Within DFT-r2SCAN, MgAg3In3 (R-3) is found to have a modulus of rigidity of 30.1 GPa, a Young modulus of 77.7 GPa, a Poisson's ratio (μ) of 0.29, a ρ_calc of 7.40 g/cm3, a B of 59.5 GPa and an A_U of 0.86.

In₄RhCa (Pmma) was studied in DFT-r2SCAN, where its modulus of rigidity equals 38.3 GPa, its Young modulus equals 96.8 GPa, its Poisson's ratio (μ) equals 0.26, its ρ_calc equals 7.24 g/cm3, its B equals 68.1 GPa and its A_U equals 0.25.

Experiment gives Ba2TiGe2O8 (P4bm) a density of 4.89 g/cm³ (fresnoite type, powder, X-ray). barium titanium germanate (P4bm) was studied in DFT-r2SCAN, where its modulus of rigidity equals 14.3 GPa, its Young modulus equals 40.4 GPa, its Poisson's ratio (μ) equals 0.41, its ρ_calc equals 4.80 g/cm3, its B equals 72.6 GPa and its A_U equals 58.

Within DFT-r2SCAN, RuCrTa₂ (P4/mmm) is found to have a modulus of rigidity of 117 GPa, a Young modulus of 305 GPa, a Poisson's ratio (μ) of 0.30, a ρ_calc of 14.1 g/cm3, a B of 257 GPa and an A_U of 0.41.

Au₂Ag₄Ba₃ (C2/m) was studied in DFT-r2SCAN, where its modulus of rigidity equals 17.3 GPa, its Young modulus equals 45.6 GPa, its Poisson's ratio (μ) equals 0.32, its ρ_calc equals 7.82 g/cm3, its B equals 38.6 GPa and its A_U equals 0.37.

CeAg3F7 (Cm) was studied in DFT-r2SCAN, where its modulus of rigidity equals 9.2 GPa, its Young modulus equals 25.9 GPa, its Poisson's ratio (μ) equals 0.40, its ρ_calc equals 5.56 g/cm3, its B equals 37.6 GPa and its A_U equals 3.3.

neptunium(IV) selenite (P2₁/c) was studied in DFT-r2SCAN, where its modulus of rigidity equals 28.4 GPa, its Young modulus equals 71.1 GPa, its Poisson's ratio (μ) equals 0.25, its ρ_calc equals 6.13 g/cm3, its B equals 42.1 GPa and its A_U equals 1.2.

Experiment gives Mg3BN3 (P63/mmc) a density of 2.4 g/cm³ (hexagonal, Mg3BN3(I), low-pressure phase, calculated from lattice parameters). Within DFT-r2SCAN, low-pressure magnesium boron nitride is found to have a modulus of rigidity of 41.4 GPa, a Young modulus of 110 GPa, a Poisson's ratio (μ) of 0.33, a ρ_calc of 2.41 g/cm3, a B of 108 GPa and an A_U of 0.75.

LaVSn (P4/nmm) was studied in DFT-r2SCAN, where its modulus of rigidity equals 31.2 GPa, its Young modulus equals 79.8 GPa, its Poisson's ratio (μ) equals 0.28, its ρ_calc equals 6.24 g/cm3, its B equals 60.2 GPa and its A_U equals 0.55.

Within DFT-r2SCAN, NiLaAsN (P4/nmm) is found to have a modulus of rigidity of 70.6 GPa, a Young modulus of 181 GPa, a Poisson's ratio (μ) of 0.28, a ρ_calc of 7.46 g/cm3, a B of 137 GPa and an A_U of 0.18.

Within r²SCAN+rVV10, BaSrGeS4 (P21/m) is found to have a modulus of rigidity of 17.9 GPa, a Young modulus of 46.4 GPa, a Poisson's ratio (μ) of 0.30, a ρ_calc of 3.85 g/cm3, a B of 37.6 GPa and an A_U of 2.4.

BiPd₆Se (R-3m) was studied in DFT-r2SCAN, where its modulus of rigidity equals 17.7 GPa, its Young modulus equals 50.9 GPa, its Poisson's ratio (μ) equals 0.44, its ρ_calc equals 11.6 g/cm3, its B equals 139 GPa and its A_U equals 9.1.